Simulation summary

Crystal; Symmetry; Case; Theory; Remark; Result; expt.
LiCuHBr; P3m1; -; PET-MAD-S 1.6 (machine-learned potential); -; atomic volume 15.0 Å3/atom; -
EuCu; Pm-3m; -; DFT (PBE); -; "a-axis lattice constant 3.619 Å; mass density 7.548 g/cm3; mean distance to the closest neighbouring atom 3.134 Å"; -
NaOH; R3m, rhombohedral; under +2.25% shear between [0001] and [11-20]; GW (G0W0@PBEsol); -; computed band gap 6.36 eV; -
Ag3Cu3Sn2; Pm, monoclinic; ε = +3% along [100], all other strain components zero; DFT (PBE); -; "mean distance to the closest neighbouring atom 2.750 Å; shortest Ag–X distance (X in the first shell) 2.764 Å; maximum first-shell Ag–neighbour separation r_max 3.390 Å"; -
1T-SnSe2; -; -; DFT-LDA; -; lowest optical phonon frequency at Γ (imaginary shown as negative) 135.0 cm⁻¹; -
orthorhombic perovskite SrZrO3; Pnma, orthorhombic; -; DFT (PBEsol); -; "polycrystalline shear modulus in the Voigt-Reuss-Hill approximation 87.01 GPa; isotropic Young's modulus in the Voigt–Reuss–Hill (VRH) scheme 220.6 GPa; ν_VRH 0.268; polycrystalline longitudinal sound velocity 7.052 km s⁻¹; polycrystalline transverse sound velocity 3.973 km s⁻¹"; Young's modulus 170 GPa (perovskite), Poisson's ratio 0.25
Mg2AgSn2; I41/amd, tetragonal; -; DFT (PBE); -; atomic volume 24.5 Å3/atom; -
cubic WO3; -; +1% biaxial strain in (001), no Poisson relaxation; DFT (PBEsol); doubtful; lowest optical phonon frequency at Γ (imaginary shown as negative) -333.6 cm⁻¹; -
SrPbZr2S6; Pmm2; -; PET-MAD-S 1.6 (machine-learned potential); -; "polycrystalline shear modulus in the Voigt-Reuss-Hill approximation 19.02 GPa; isotropic Young's modulus in the Voigt–Reuss–Hill (VRH) scheme 50.61 GPa; ν_VRH 0.330; polycrystalline longitudinal sound velocity 4.173 km s⁻¹; polycrystalline transverse sound velocity 2.101 km s⁻¹; θD from elastic constants 237.4 K"; -
PtAgSnSb; Pmn21, orthorhombic; in the unit cell of CoAgSnSb; DFT (PBE); -; computed band gap 0.00 eV; -
Li2HfWO6; P4/m, tetragonal; -; DFT (PBEsol); -; enthalpy of formation -2.51 eV/atom; -
WGe2; I4/mmm; -1.5% uniaxial strain along [001]; MACE-MPA-0 (machine-learned potential); -; "energy difference ΔE with respect to the unstrained lattice 3.543 meV atom⁻¹; uniaxial stress (tension positive) -4.985 GPa"; -